First-principles data

BaSrF2 in R-3m, +3% biaxial strain in the (0001) plane by HSE12s (remark: without LO-TO splitting) => highest zone-center phonon 282 cm-1
KTlTeSe4 in Cm, +1.6% biaxial strain in the (001) plane by r2SCAN (remark: without LO-TO splitting) => highest zone-center phonon 257 cm-1
In2AlBAs4 in Amm2, +1.5% biaxial strain in the (001) plane by N12 (remark: without LO-TO splitting) => highest zone-center phonon 517 cm-1
Ag3BiTe4 in I4/mmm by PBEsol (remark: without LO-TO splitting) => highest zone-center phonon 141 cm-1